Simulation summary

PBEsol run on Al3CuNiRh [P4mm, No. 99] finished: atomic volume = 12.6 Å3/atom
PBEsol run on LaYAl2O6 [I-42m], +2% biaxial strain in the (100) plane finished: reciprocal of the direction-averaged inverse hole effective mass = 0.964 m0, strain energy = 10.85 meV/atom, average in-plane normal stress (+ tensile, − compressive) = 8.061 GPa